We ran PBEsol ΔSCF on r2SCAN+rVV10 geometries on a surface Hf atom (bonded to 6 O, and to C of the adsorbate; 1.3 Å below the adsorbate-free surface's top heavy atom) beside intact adsorbed hexafluorobutadiene on clean (1̄11)-oriented monoclinic HfO₂ surface (adsorbate coverage of 0.76 per nm²) (remark: its lab check passed, but had no case like this; at best metastable, as a reacted form is lower; less sure for a transition metal in a compound) and found that its core-level Hf 4f7/2 binding-energy shift (relative to the substrate's own line) is -0.32 eV. When Zn on B's site in cubic BN (net spin 1 μB at charge 0 and 0 μB at charge -1) is calculated with HSE06 (remark: such energies were too low in their lab check), the vertical emission energy if radiative (electron capture at charge 0) is 4.53 eV, the vertical photoionization energy (electron release from charge -1) is 5.27 eV, the vertical emission energy if radiative (hole capture at charge -1) is 0.52 eV and the vertical photoionization energy (hole release from charge 0) is 1.26 eV. When H (one atom) on suspended graphene with a 21.8° tilt boundary of pentagons and heptagons is calculated with transition-state theory on RPBE-D3(0) on r2SCAN+rVV10 geometries (remark: not checked against measurements; bonds of the sheet break open; the atom probably desorbs more easily than it passes; rough, by a factor of ten or more; no tunnelling), the log10 of the rate of crossing the barrier through the sheet in s⁻¹ (from where it lands, 25 °C) is -34.9 and the log10 of the rate of crossing the barrier through the sheet in s⁻¹ (from where it lands, 400 °C) is -8.0. We ran r2SCAN+rVV10//rev-vdW-DF2 on cyclo[CH₂CH₂CHCHCH₂CHCHCH]* + O* → cyclo[CCH₂CH₂CHCHCHCH₂CH]* + OH* on Ir(100) (remark: not checked against measurements) and found that its reaction energy (each species adsorbed separately) is -0.24 eV. When polar Pca2₁ Hf₀.₅Zr₀.₅O₂ containing Lu on 6.25% of cation sites together with compensating O-site vacancies on 1.56% of O sites (ε = 0% (biaxial), (111) film, Hf₁₅Zr₁₅Lu₂O₆₃ SQS supercell, uniform P reversal, spacer and polar layers trading places) is calculated with LDA (remark: the same calculation in r2SCAN+rVV10 missed its lab check; real films switch at far lower fields), the intrinsic coercive field from the path's steepest slope (forward) is 9.9 MV/cm and the intrinsic coercive field from the path's steepest slope (backward) is 9.3 MV/cm. When atomic F on the mixed Co/Si-terminated CoSi₂(110) surface is calculated with RPBE//rev-vdW-DF2 (remark: the same calculation in rev-vdW-DF2 missed its lab check), the adsorption energy (negative if bound) is -4.60 eV and the formation energy (against HF(g) and H2(g)) is -0.92 eV. We ran LDA on antipolar orthorhombic (Pbca) HfO2 with Sc on 12.5% of the cation sites and Mo on 6.25% of the cation sites (stress-free, one quasi-random Hf26Sc4Mo2O64 cell) (remark: not checked against measurements) and found that its energy relative to the polar Pca21 phase is -11.5 meV per formula unit. We ran PBEsol on r2SCAN+rVV10 geometries on a free-standing Hf₀.₅Zr₀.₅O₂ slab (parent phase: monoclinic P21/c, orientation: (1̄11), cation layers: 6) (Hf and Zr in alternate planes, bare, 1 Mg on Hf sites and 1 O vacancy per 44 Å² cell, dopants in the second cation layer) (remark: not checked against measurements; includes a move of the O vacancy to the surface) and found that its solution energy (taking up rock-salt MgO and giving off monoclinic HfO2) is 1.230 eV per Mg and its change on doping in the vacuum-level step (face near the dopants minus far face) is -0.65 eV. We ran PBEsol (partly with r2SCAN force constants) + T-matrix and Boltzmann transport on Si on N's site in wurtzite GaN (space group P63mc) (neutral, 1 unpaired electron, averaged over directions) (remark: the same calculation in r2SCAN missed its lab check; leaves out scattering by the defect's spin or reorientation; the change in the bonds probably reaches beyond the atoms calculated; from a small supercell, whose images affect the defect strongly) and found that its lattice thermal conductivity at 300 K (1e17 defects/cm³) is 224 W/(m K), its lattice thermal conductivity at 300 K (1e18 defects/cm³) is 216 W/(m K), its lattice thermal conductivity at 300 K (1e19 defects/cm³) is 169 W/(m K) and its lattice thermal conductivity at 300 K (1e20 defects/cm³) is 75.9 W/(m K). We ran HSE06+D3(BJ) + transition-state theory with a kT/h prefactor on an O vacancy near the interface of amorphous Al₂O₃ on one-layer MoS₂ (6.2 Å into the amorphous Al2O3 from interface 1, total charge 0, reaction: the O vacancy + H2 → 2 H on its cations) (remark: one path at one site in one model; may include a change elsewhere in the stack; more than one step, with one saddle converged; not checked against measurements) and found that its log10 of the zero-point-corrected reverse rate per second (at 125 °C) is -23.8 and its log10 of the zero-point-corrected reverse rate per second (at 400 °C) is -8.5. When mode I cleavage on (101̄0) in hexagonal hafnium metal (space group P6₃/mmc) is calculated with r²SCAN (remark: this method missed its lab check; r2SCAN probably overstates the clean faces' magnetism; leaves out plastic flow and lattice trapping), the Griffith mode-I fracture toughness is 0.84 MPa m^0.5. We ran r2SCAN ΔSCF on HSE06 geometries on an As atom (bonded to 1 Al at 2.33 Å and 2 Ga at 2.38 to 2.41 Å; 3.8 Å from the defect's centre; 1.1 Å into the GaAs from the interface) at an As dangling bond (backed by two Ga) (charge -1; 0.5 Å into the GaAs from the interface) in a stack of Al₂O₃ on arsenic-terminated (001) GaAs (remark: atoms' shifts narrowly missed their lab check; one small model of the interface) and found that its core-level As 3d binding-energy shift (relative to the mean line inside the GaAs without the defect) is -1.01 eV. When an O atom (bonded to 3 Ga; 3.60 Å from the defect) at interstitial H (charge +1; as a hydroxyl; nearest metals Ga at 2.4 Å, Zn at 2.5 Å, Zn at 2.6 Å, Ga at 2.7 Å and Ga at 3.0 Å) in amorphous gallium-zinc oxide (2:1 Ga:Zn) is calculated with r²SCAN (remark: such values missed their lab check; a learned potential made the glass; includes a lasting rearrangement of the glass), the quadrupole coupling C_Q of ¹⁷O is 4.08 MHz and the field-gradient asymmetry η is 0.23. We ran RPBE//rev-vdW-DF2 on the elementary step Mo(CO)₆* → Mo(CO)₅* + CO* on the Si-terminated tetragonal MoSi₂(112) slab bearing 19.4 Mo per nm² (slab area 1.65 × 10⁻¹⁴ cm² per cell) (remark: only an estimate, as no saddle converged) and found that its energy of the transition state relative to the gas-phase reactant is -2.31 eV. We ran PBEsol on r2SCAN geometries on solute Sc atoms in hexagonal rhenium (space group P6₃/mmc) (remark: the same calculation in r2SCAN missed its lab check on differences between solutes) and found that its equilibrium activation energy of diffusion by vacancies, from its most stable site is 4.68 eV. When the product complex of the gas-phase ligand exchange SiCl2(CH2CH3)2 + Zn(C2H5)2 → SiCl(CH2CH3)3 + Zn(C2H5)Cl (singlet) is calculated with ωB97M-V//ωB97X-D3(BJ) (remark: not checked against measurements), the enthalpy at 298 K relative to the separated reactants is -97.7 kJ/mol.